r2SCAN+rVV10 run on titanium tungsten oxide (TiWO5) (space group I4/m) finished: average volume per atom = 12.9 Å3/atom